Computed values

crystal & space group & case & method & remark & result \\
\hline
orthorhombic SrCuO$_2$ & - & (1 0 0) face, 8.9 Å film & BEEF-vdW & - & electronic DOS in a window of about ±0.2 eV centered on the Fermi energy 0.272 states/eV per atom \\
FeCu$_2$Al$_4$ & R-3m & (10-11) face, 10.5 Å film & DFT-PBEsol & - & vacuum work function 4.10 eV \\
Sr3Au2Sn3Pb & Cm & - & DFT-PBEsol & - & crystal density 7.949 g/cc; mean nearest-neighbor separation 2.933 Å; lattice parameter along the a axis 11.57 Å; lattice parameter b 4.871 Å; lattice parameter c 9.378 Å; ∠(a, c) of the conventional cell 105.4 deg \\
SrRu$_2$O$_6$ & P-31m & N incorporated on the O sublattice, 1 in 18 & SevenNet-0 (machine-learned potential) & - & ΔE$_{sub}$ 2.61 eV \\
PbO & P63mc & sheet, 2 layers & DFT-HSE06 & doubtful & E$_{vac}$ − E$_{CBM}$ 2.07 eV \\
Ti$_6$RuFe & I4/mmm & (1 0 0) face, 8.5 Å film & DFT-r2SCAN & - & vacuum work function 4.10 eV \\
Ba$_4$Si$_5$Ge$_3$ & R3 & - & MS0 & doubtful: it includes the strain energy of another functional's geometry & enthalpy of mixing ΔH$_{mix}$ from the P4332 end members BaSi$_2$ and BaGe$_2$ 23.09 meV per atom \\
MnRh$_2$Ga & Fm-3m & Ni incorporated on the Mn sublattice, 25% Ni & LDA (VWN) & - & electronic DOS in a window of about ±0.4 eV centered on the Fermi energy 0.758 states/eV per atom; degree of spin polarisation around E$_F$ 28.80 %; total magnetic moment per cell 13.64 Bohr magnetons; maximum spin magnetic moment on a single atom 3.400 Bohr magnetons \\
NbPdZn$_2$ & - & slab cut parallel to the (110) plane, about 8 Å thick (on the ordered crystal's own axes), with Ti for the outermost Nb & DFT-HSE06 & - & magnetic moment 0.27 μ_B/atom \\
AlInO$_2$ & I4mm & - & DFT-PBEsol & - & V/N 15.0 Å^3/atom \\
Ag3TaSSe3 & R3m & - & DFT-r2SCAN & - & C33 33.50 GPa; C44 14.70 GPa; ν$_H$ 0.302; isotropic aggregate V$_P$ 2.571 km s⁻¹; transverse elastic wave velocity in the polycrystal 1.370 km s⁻¹; elastic Debye temperature θ$_D$ 147.4 K \\
Mo$_3$N$_2$ & R-3c & - & DFT-HSE06 & - & calculated energy gap 0.00 eV \\